According to WC, NbNi2Ga in P4/mmm has a N(E) within ~0.2 eV of EF of 0.679 states/eV per atom and a mean Fermi speed of 4.508 10⁵ m/s.

According to r²SCAN, TaMoSi2 in R-3m has a N(E) within ~0.2 eV of EF of 0.817 states/eV per atom and a mean Fermi speed of 3.974 10⁵ m/s.